DFT results

Compound  Case  Method  Shortest bond from adsorbate O to surface Mo [Å]  Shortest bond from adsorbate C to surface Mo [Å]  Longest O-C bond length within the adsorbate [Å]  O-H bond length within the adsorbate [Å]
COOH(ads) on N(CH3)2-precovered Mo(110) with a N(CH3)2 areal density of 2.7 × 10^14 cm⁻²  in-plane cell area 1.12 nm²  rev-vdW-DF2  2.20  2.10  1.37  0.98